Simulation summary

An O atom (bonded to 1 Ga and 2 Zn; 3.99 Å from the defect) at an O vacancy holding two H (charge 0; as two H on metals; the missing O was bonded to 1 Ga and 3 Zn; nearest metals Ga at 1.6 Å, Zn at 2.1 Å, Zn at 2.2 Å, Zn at 2.7 Å and Zn at 3.4 Å) in amorphous In-Ga-Zn-O (In:Ga:Zn = 1:3:6) was studied in LAK on r2SCAN geometries (remark: such values missed their lab check; a learned potential made the glass), where its quadrupole coupling C_Q of ¹⁷O equals 5.44 MHz.
Within r2SCAN meta-GGA, an O atom (bonded to 2 Ga and 1 Zn; 3.35 Å from the defect) at an O vacancy (charge 0; the missing O was bonded to 3 Ga; nearest metals Ga at 1.5 Å, Ga at 1.9 Å, Ga at 2.1 Å, Zn at 3.2 Å and Zn at 3.6 Å) in Ga-Zn-O in the amorphous phase (Ga:Zn at. ratio 1:1) (remark: such values missed their lab check; a learned potential made the glass; includes a lasting rearrangement of the glass) is found to have a quadrupole coupling C_Q of ¹⁷O of 4.34 MHz and a field-gradient asymmetry η of 0.82.